DFT results

K2Hg2SO3Cl4 [P21/m, no. 11] / r2SCAN / volume per atom 23 Å^3/atom